DFT results

When trigonal ordered K₀.₅Na₀.₅ZnP in P3̄m1 is calculated with DD-PBE0, the calculated E_gap is 1.72 eV. We ran PBEsol+DMFT on monoclinic BeMn₄Se₂Te₃ in Cm (fixed BeCd₄Se₂Te₃ cell) and found that its calculated E_gap is 2.17 eV. When CdInAsS in R3m is calculated with r2SCAN, the calculated E_gap is 0.53 eV. When cubic Na₂LiSb in Fm3̄m is calculated with PBE0-1/3, the calculated E_gap is 2.11 eV. We ran HSE06 on rhombohedral LiIrBiAsO₆ in R3 and found that its calculated E_gap is 2.84 eV. When Nb4AsP3 in Pmm2 (-4.5% biaxial strain in the (001) plane, other dimensions held) is calculated with HSE06, the calculated E_gap is 0.00 eV. We ran HISS on Ti3In in Pm-3m and found that its calculated E_gap is 0.00 eV. We ran PBE0 on monoclinic GeN₃Cl in P2₁/m and found that its calculated E_gap is 4.60 eV. We ran PBEsol on hexagonal BaAl₅ in P6/mmm (fixed BaGa₅ cell) and found that its calculated E_gap is 0.00 eV. When tetragonal AlB₂As₃ in I4̄m2 is calculated with r2SCAN, the calculated E_gap is 0.90 eV. As measured, unstrained HgS (red HgS, P3121) has a band gap of 2.1 eV. When cinnabar (mercury sulfide) (-1.6% isotropic strain within the (112̄0) plane) is calculated with SCAN0, the calculated E_gap is 3.06 eV. We ran DD-RSH-CAM on monoclinic scandium tantalate in C2/c (fixed LuTaO₄ cell) and found that its calculated E_gap is 6.55 eV. We ran HSE06 on monoclinic Ba₄PdP in P2/m and found that its calculated E_gap is 0.00 eV. We ran TASK on SnHgSe2 in P63mc and found that its calculated E_gap is 0.80 eV. We ran HSE12 on rhombohedral Hg₇Se₆Te in R3m (under 0.5 GPa) and found that its calculated E_gap is 0.00 eV. As measured, unstrained LaAlO3 (perovskite, R-3c) has a band gap of 5.6 eV. When rhombohedral lanthanum aluminate in R3̄c (under biaxial strain of -4.5% in the (0001) plane, other dimensions fixed) is calculated with HSE06, the calculated E_gap is 4.94 eV. We ran evGW0@r2SCAN on InAl7N5As2P in Pm and found that its calculated E_gap is 0.96 eV. When SnSi3 in Imm2 (+1.6% uniaxial strain along [001]) is calculated with HSE06, the calculated E_gap is 0.60 eV. In the lab, Sn3N4 (γ, spinel, Fd-3m) shows a band gap of 1.6 eV (direct, approximate). When Sn3N4 in Pnma is calculated with HSE06, the calculated E_gap is 1.40 eV. We ran HSE06 on In3AlN3As in Cm and found that its calculated E_gap is 0.00 eV. We ran HSE06 on monoclinic ordered In₀.₅Ga₀.₂₅Al₀.₂₅As₀.₇₅P₀.₂₅ in Cm (-2% isotropic strain within the (001) plane) and found that its calculated E_gap is 1.32 eV. When cubic ordered Cs₀.₅Rb₀.₅VN₂ in F4̄3m ([110] axis strained uniaxially by -2%) is calculated with DD-RSH-CAM, the calculated E_gap is 1.36 eV. We ran LDA on orthorhombic ordered WS₁.₅Se₀.₅ in Imm2 and found that its calculated E_gap is 0.00 eV. We ran DD-PBE0 on tetragonal ordered Na₁.₅Li₀.₅Se in P4̄m2 and found that its calculated E_gap is 3.85 eV. When hexagonal NaAcSbH in P6̄m2 ([0001] axis strained uniaxially by +1%) is calculated with HSE06, the calculated E_gap is 1.33 eV. When HfZr4Cu in P4/mmm is calculated with BLYP, the calculated E_gap is 0.00 eV. When trigonal NiAl₅ in P3̄m1 is calculated with WC, the calculated E_gap is 0.00 eV. We ran GFN1-xTB (tight binding) on orthorhombic CSi₇ in Pmm2 and found that its calculated E_gap is 0.00 eV. We ran MS2 on cubic Zn₂PbO₄ in Fd3̄m (fixed Ni₂PbO₄ cell) and found that its calculated E_gap is 0.00 eV. Experiment gives unstrained ZnTe (cubic, F-43m) a band gap of 2.28 eV (300 K, direct). When zinc blende ZnTe ([001] axis strained uniaxially by -1.2%) is calculated with r2SCAN, the calculated E_gap is 1.77 eV. We ran r2SCAN+rVV10 on tetragonal TiCoAl in I4mm ([001] axis strained uniaxially by -1%) and found that its calculated E_gap is 0.00 eV. We ran DSH on tetragonal ordered Cd₀.₅Zn₀.₅S in P4̄m2 ([001] axis strained uniaxially by +0.8%) and found that its calculated E_gap is 2.95 eV.